DFT results

- HfTi4NbN6 in Pm, Sn substituting for Ti (site 4 of 4), 1 in 8: HSE03 density of states within about 0.4 eV of the Fermi level 0.306 states/eV per atom
- V3W2Al in P4/mmm: vdW-DF3-opt1 density of states within about 0.4 eV of the Fermi level 0.860 states/eV per atom
- Nb2NiAl3 in P63/mmc, neutral antisite aluminum on the nickel sublattice, 36-atom supercell: BEEF-vdW (remark: doubtful: the average over energy may be far from the value at the Fermi level itself, and can even change the other way) density of states within about 0.4 eV of the Fermi level 0.429 states/eV per atom
- molybdenum mononitride in P3m1, hydrogen at the nitrogen position, 1 in every 18 substituted: HSE06 density of states within about 0.4 eV of the Fermi level 0.398 states/eV per atom
- Ti2RhPtCu2Al2 in P-4m2, gallium at the platinum position, 1 in every 4 substituted: PBEsol density of states within about 0.4 eV of the Fermi level 0.510 states/eV per atom
- manganese aluminum in Pm-3m, tungsten at the aluminum position, with 6.25% tungsten: OFR2 density of states within about 0.4 eV of the Fermi level 0.795 states/eV per atom, spin polarisation near the Fermi level -17.69 %, net spin moment of the cell 44.73 μB, largest spin moment on one atom 2.967 μB
- infinite-layer SrCuO2 in P4/mmm: r2SCAN-L density of states within about 0.4 eV of the Fermi level 0.195 states/eV per atom
- Ca2MnPd9 in P4/mmm: SCAN+rVV10 density of states within about 0.4 eV of the Fermi level 0.738 states/eV per atom, spin polarisation near the Fermi level -11.14 %, largest spin moment on one atom 4.156 μB
- Zr5In3 in Cmmm: LDA density of states within about 0.4 eV of the Fermi level 0.986 states/eV per atom
- Co3CuAl4 in P4/mmm, neutral vacancy on the cobalt sublattice (site 2 of 2), 32-atom supercell: MS-B86bl density of states within about 0.4 eV of the Fermi level 0.389 states/eV per atom
- Y2Zn4GaAl3 in P-4m2: HISS density of states within about 0.4 eV of the Fermi level 0.223 states/eV per atom
- LuCuIn in P31m, zirconium at the lutetium position, 1 in every 9 substituted: r2SCAN+rVV10 density of states within about 0.4 eV of the Fermi level 0.360 states/eV per atom